DFT results

MgAuSb, (110) film, about 11 Å thick (on the ordered crystal's own axes), with Zn for the outermost Mg by DFT-r2SCAN → average DOS within approximately ±0.2 eV of the Fermi level 0.186 states/eV per atom